Calculated properties

germanium dangling bond with two Ge neighbors and one O neighbor, near the interface between Ge(001) and Al₂O₃ (0.3 Å into the Ge from interface 2, the lower (001) face of Ge against Al2O3, total charge 0, reaction: Ge• + HF → Ge-F + H) was studied in LC-ωPBE (remark: one path at one site in one model; the released atom ends up bonded, not free; the start is hardly a minimum; not checked against measurements), where its E_IS relative to neutral DB + HF(g) equals 0.09 eV. Yttrium replacing silicon (YSi) in 4H-SiC (space group P6₃mc) (4H, Si(k) site, q = -1, defect concentration 1×10²⁰ cm⁻³, free-carrier scattering neglected) was studied in PBEsol (partly with r2SCAN force constants) + T-matrix and Boltzmann transport (remark: the same calculation in r2SCAN missed its lab check on dopants that give free carriers; the defect's scattering is probably a little low; from a small supercell, whose images affect the defect strongly), where its mean phonon-defect scattering rate τ⁻¹ at a frequency of 2 THz equals 1.9 ns⁻¹, its mean phonon-defect scattering rate τ⁻¹ at a frequency of 3 THz equals 49 ns⁻¹, its mean phonon-defect scattering rate τ⁻¹ at a frequency of 4 THz equals 600 ns⁻¹, its mean phonon-defect scattering rate τ⁻¹ at a frequency of 6 THz equals 76 ns⁻¹, its mean phonon-defect scattering rate τ⁻¹ at a frequency of 8 THz equals 91 ns⁻¹ and its mean phonon-defect scattering rate τ⁻¹ at a frequency of 12 THz equals 78 ns⁻¹. An I atom (bonded to Hf, and to Al of the surface) of intact adsorbed HfI4 on OH-terminated amorphous Al₂O₃ (7.2 OH nm⁻²) (coverage 0.90 × 10¹⁴ cm⁻²) was studied in r2SCAN+rVV10 (remark: one small patch, and a learned potential made the glass; the surface is metastable, as it has a lower form; a bond of the surface opens), where its iodine–hafnium bond length equals 2.92 Å, its distance from adsorbate I to the bonded surface Al atom equals 2.81 Å and its height above the topmost non-hydrogen atom of the adsorbate-free surface equals 0.7 Å. Within r2SCAN+rVV10, the etch step (*O)3SiCl + HCl(g) → (*O)2SiCl2 + *OH (HCl breaking the Si-O back bond) on α-cristobalite SiO2(101) with 4.9 single silanols per nm² (1.63 nm² cell) is found to have a ZPE(TS) − ZPE(adsorbed reactant) of 0.06 eV, a zero-point energy difference, transition state minus isolated reactants of 0.12 eV, a change in zero-point energy upon adsorption, before reaction of 0.06 eV and a zero-point energy correction to the reaction energy relative to the separated reactants of 0.12 eV. An In atom (bonded to 6 O; 2.72 Å from the defect) at interstitial H (charge +1; as a hydroxyl; nearest metals Ga at 2.3 Å, Ga at 2.6 Å, In at 2.7 Å, Ga at 2.9 Å and Ga at 3.1 Å) in low-density non-crystalline InGaZnO₄ (mass density 4.75 g/cm³) was studied in DFT (r2SCAN) (remark: not checked against measurements; a learned potential made the glass; includes a lasting rearrangement of the glass; without the cell's charged background, about 0.2 eV higher per unit of positive charge; with the core hole its sign may differ), where its In 1s binding energy shift without final-state effects, relative to the In average in the defect-free film equals 0.07 eV and its initial-state chemical shift of the In 1s XPS binding energy from the same atom's defect-free value equals 0.34 eV. Within hybrid DFT (HSE06), a Si atom (bonded to 3 Si at 2.36 to 2.38 Å and 1 Ge at 2.38 Å; 2.6 Å from the defect's centre; 3.2 Å into the Si0.75Ge0.25 from the interface) at interstitial H (charge -1; 3.4 Å into the Si0.75Ge0.25 from the interface) in a stack of SiO₂/Si₀.₇₅Ge₀.₂₅(001) strained to Si (remark: one small model of the interface; the alloy is an ordered stand-in) is found to have a ground-state intrinsic atomic orbital (IAO) charge on the silicon atom of 0.01 e. layered hexagonal AlN doped with 16.7 cat% Lu, held flat (epitaxially strained to the (0001) plane of the wurtzite phase at +3% biaxial strain, single Al₄₀Lu₈N₄₈ SQS) was studied in HSE06 on r2SCAN+rVV10 geometries (remark: not checked against measurements), where its valence band maximum relative to that of the wurtzite film, aligned at the anions equals 1.10 eV and its conduction band minimum relative to that of the wurtzite film, aligned at the anions equals 0.15 eV. Within hybrid DFT (HSE06), Si on N's site next to interstitial H in beta-Si3N4 (space group P63/m) (charge -1, spin 1/2, on the N site with 3 Si at a mean 1.74 Å, about C1 symmetry, nucleus: N with 3 Si at 1.71 to 1.77 Å, 3.26 Å from the atom with the most spin) (remark: this charge is never the stable one) is found to have a ¹⁴N HFC principal value A_ii (lowest in magnitude) of 13.1 MHz, an intermediate-magnitude principal value of the ¹⁴N hyperfine tensor of 13.2 MHz, a largest-magnitude principal value of the ¹⁴N hyperfine tensor of 16.7 MHz and a core-polarization contribution to the ¹⁴N isotropic hyperfine coupling constant of -0.82 MHz.